Calculated properties

| Formula | Theory | Remark | Shortest bond from adsorbate Mo to surface Mo [Å] | Shortest bond from adsorbate Cl to surface Mo [Å] | Longest Mo-Cl bond length within the adsorbate [Å] | Cl-H bond length within the adsorbate [Å] | Mo-N bond length within the adsorbate [Å] |
|---|---|---|---|---|---|---|---|
| Mo(HCl)(NH₂)Cl₄ bound to the (001) face of β-Mo₂N terminated by both molybdenum and nitrogen | rev-vdW-DF2 | some starts fell apart, so it may be short-lived | 2.96 | 2.52 | 2.66 | 1.43 | 1.93 |